Computed values

| Crystal | Symmetry | Method | Transverse elastic wave velocity in the polycrystal [km/s] | Elastic-constant Debye temperature T_D [K] |
|---|---|---|---|---|
| K2 Te5 | C2/m, #12 | DFT (r2SCAN) | 1.294 | 128.1 |